Calculated properties

| formula | symmetry | case | functional | remark | result |
|---|---|---|---|---|---|
| β-Ga2O3 | C2/m | hydrogen in an interstitial position adjacent to a gallium monovacancy (H_i–V_Ga), on the Ga site with 4 O neighbours at a mean 1.84 Å, net spin 2 μB at charge +2 and 1 μB at charge +1 | DFT (r2SCAN) | the same atoms are lower as another defect; such energies were too low in their lab check | vertical emission energy if radiative (electron capture at charge +2) 0.59 eV |
| bare wurtzite ZnO(10-10) | - | reaction BCl3 → BCl2* + Cl* (dissociative adsorption), 1.34 nm² cell | r2SCAN+rVV10 | not checked against measurements | adsorption energy before reaction (negative if bound) -2.62 eV; reaction energy (from the separated reactants to the product) -3.01 eV |
| rock salt AlN with Be on 8.33% of the cation sites and Sn on 8.33% of the cation sites | - | stress-free, one quasi-random Al40Be4Sn4N48 cell | HSE06 on r2SCAN+rVV10 geometries | this method missed its lab check | computed band gap (counting any defect levels) 4.72 eV |
| the reaction MoI4* + Si* → MoI3* + SiI* on Mo/Si-terminated tetragonal MoSi2(110) | - | - | rev-vdW-DF2 | - | Mo-I distance in the transition state (breaking bond) 5.26 Å; I-Si distance in the transition state (forming bond) 2.50 Å; magnitude of the transition state's imaginary frequency (rigid slab) 27 cm-1; net Bader charge on the adsorbate in the transition state -0.80 e; zero-point correction to the forward barrier -0.01 eV |
| hexagonal GaN | - | indium atom occupying a gallium lattice site adjacent to an aluminum atom occupying a gallium lattice site (In_Ga–Al_Ga), charge 0 | DFT (r2SCAN) | - | Bader charge of N (one atom 3.6 Å from the defect's centre) -1.62 e; Bader charge of Ga (mean over 4 atoms 4.2 Å from the defect's centre) 1.61 e; Bader charge of Ga (one atom 4.8 Å from the defect's centre) 1.61 e |
| alpha-quartz SiO2 | P3221 | P on Si's site next to interstitial H, net spin 1 μB at charge +1 and 0 μB at charge 0, in a metastable form at charge 0 | DFT (r2SCAN) | it has rearranged away from the named sites; one charge is never the lowest (negative U); such values missed their lab check | relaxation energy (charge +1, from the geometry of charge 0) 1.66 eV; relaxation energy (charge 0, from the geometry of charge +1) 2.00 eV |
| NH2/NH-terminated β-Si3N4(10-10) with 4.5 NH2 nm⁻² and 4.5 NH nm⁻² | - | C atom (bonded to 3 H and C; one of 2 alike) of intact adsorbed ZnEt2, coverage 0.76 per nm² | r2SCAN+rVV10 | - | shortest bond length C-H 1.09 Å; longest bond length C-H 1.10 Å; bond length C-C 1.53 Å; height above the adsorbate-free surface's top heavy atom 1.3 Å |
| alpha-CaF2 | - | silver in an interstitial position (Ag_i), in the lowest form on its migration path | DFT (PBEsol) | depends on the cell's size; not checked against measurements | relaxation volume (charge +1, Fermi level at the valence band top) 16.9 Å³; relaxation volume (charge +1, Fermi level at the conduction band bottom) 27.8 Å³ |
| cuprite (Cu2O) | - | hydrogen in an interstitial position (H_i), net spin 1 μB at charge 0 and 0 μB at charge -1, in a metastable form at charge 0 | HISS | one vibration describes it poorly; from an extrapolated curve; such barriers missed their lab check, and real ones can be far lower | classical capture barrier from the configuration-coordinate curves (hole capture at charge -1) 2.03 eV |
| O vacancy with added S near the amorphous SiO2/amorphous InGaZnO4 interface | - | 1.6 Å into the amorphous SiO2 from interface 1 | hybrid DFT (HSE06) | one site in one model; not checked against measurements | passivation reaction energy (negative if exothermic) exchanging atoms with orthorhombic S8 (Fermi level at mid-gap of amorphous InGaZnO4) 1.61 eV; passivation reaction energy (negative if exothermic) from H2S, releasing H2 (Fermi level at mid-gap of amorphous InGaZnO4) 2.04 eV |
| wurtzite AlN | - | magnesium atom occupying an aluminum lattice site adjacent to a carbon atom occupying a nitrogen lattice site (Mg_Al–C_N), charge -1, spin 1/2, about C3v symmetry, nucleus: Mg with 3 N at 2.01 to 2.02 Å and 1 C at 2.16 Å, part of the defect, 2.16 Å from the atom with the most spin | hybrid DFT (HSE06) | the isotropic part lacks core polarization | principal ²⁵Mg hyperfine value (smallest in size) -10.0 MHz; principal ²⁵Mg hyperfine value (middle in size) -10.0 MHz; principal ²⁵Mg hyperfine value (largest in size) -21.2 MHz |
| amorphous InZnO_x (In/Zn = 1/3) | - | O atom (bonded to 1 In and 3 Zn; 3.94 Å from the defect) at an O vacancy (charge 0; the missing O was bonded to 2 In and 2 Zn; nearest metals In at 1.5 Å, In at 2.0 Å, Zn at 2.5 Å, Zn at 2.9 Å and Zn at 3.0 Å) | DFT (r2SCAN) | such values missed their lab check; a learned potential made the glass; includes a lasting rearrangement of the glass | quadrupole coupling C_Q of ¹⁷O 3.60 MHz; field-gradient asymmetry η 0.57 |